Within r²SCAN, Cl substituting for Te in Sc2AsTe (R-3m) (1 in 7) is found to have a density of states N(E) averaged over approximately E$_F$ ± 0.4 eV of 0.473 states/eV per atom.

In$_5$Sn$_6$ (C2/m) was studied in HISS, where its density of states N(E) averaged over approximately E$_F$ ± 0.4 eV equals 0.408 states/eV per atom.

The neutral Ge vacancy (site 1 of 7) in Ge$_7$Si$_2$C$_3$ (Cm) (36-atom cell) was studied in r²SCAN+SOC, where its density of states N(E) averaged over approximately E$_F$ ± 0.4 eV equals 0.091 states/eV per atom.

A neutral Au self-interstitial in Ba$_2$Au$_3$Zn$_4$Ge (P$\bar{4}$m2) (30-atom cell) was studied in r²SCAN, where its density of states N(E) averaged over approximately E$_F$ ± 0.4 eV equals 0.401 states/eV per atom.

Within optPBE-vdW, Zr$_4$Ni$_4$LiAg (P4/m) is found to have a density of states N(E) averaged over approximately E$_F$ ± 0.4 eV of 0.789 states/eV per atom and a Zr$_2$Ni$_2$Ag–Zr$_2$Ni$_2$Li mixing energy (P4/mbm endmembers as reference) of -4.540 meV/atom.

Within HSE06, substitutional La on the Sr site (5-fold site) in Sr$_5$InGa$_5$ (P$\bar{6}$m2) (1 in 15) is found to have a density of states N(E) averaged over approximately E$_F$ ± 0.4 eV of 0.421 states/eV per atom.

The neutral La vacancy in Ca$_2$LaN$_2$ (R$\bar{3}$m) (35-atom cell) was studied in MS-PBEl (remark: doubtful: the average over energy may be far from the value at the Fermi level itself, and can even change the other way), where its density of states N(E) averaged over approximately E$_F$ ± 0.4 eV equals 0.238 states/eV per atom.

Within PBEsol, ScNbCo4 (F-43m) is found to have a density of states N(E) averaged over approximately E$_F$ ± 0.4 eV of 1.273 states/eV per atom.

Within LDA, substitutional Hg on the Al site (site 1 of 2) in CuAl$_3$ (I4/mmm) (1 in 24) is found to have a density of states N(E) averaged over approximately E$_F$ ± 0.4 eV of 0.357 states/eV per atom.

Ru$_7$Ir$_3$ (P$\bar{6}$m2) was studied in rev-vdW-DF2, where its density of states N(E) averaged over approximately E$_F$ ± 0.4 eV equals 0.875 states/eV per atom.

Nb$_2$Pt (P4/nmm) was studied in r²SCAN, where its density of states N(E) averaged over approximately E$_F$ ± 0.4 eV equals 0.802 states/eV per atom, its G$_H$ equals 62.27 GPa, its Young's modulus E in the Hill approximation equals 169.8 GPa, its elastic tensor component C$_{11}$ equals 275.6 GPa, its elastic tensor component C$_{12}$ equals 184.0 GPa and its elastic tensor component C$_{13}$ equals 154.0 GPa.

The neutral Au vacancy (site 3 of 3) in Pd$_3$Au$_2$Al (C2/m) (36-atom cell) was studied in r²SCAN, where its density of states N(E) averaged over approximately E$_F$ ± 0.4 eV equals 0.283 states/eV per atom.